First-principles data

formula & space group & theory & DOS within ~0.2 eV of EF [states/eV per atom] \\
\hline
BaZn2Bi2 & #164 & LDA & 0.094 \\